Crystal	Symmetry	System	Theory	Remark	Total reaction energy per atom removed [eV]
(100) HfF4	-	reaction Hf* + 4 F* + 2 iPrOH(g) → Hf vacancy + HfF2(OiPr)2(g) + 2 HF(g) at a top Hf atom (originally bonded to 6 F), surface unit cell of 1.52 nm²	r²SCAN+rVV10	this method missed its lab check on which materials etch	4.40
LaCl3 (bulk)	P63/m	etch reaction LaCl3(s) + 2 Hacnac(g) → LaCl(acnac)2(g) + 2 HCl(g) (acnac = 4-iminopent-2-en-2-olate)	HSE06-D3(BJ)//r²SCAN+rVV10	only r2SCAN+rVV10 has a lab check's verdict	3.56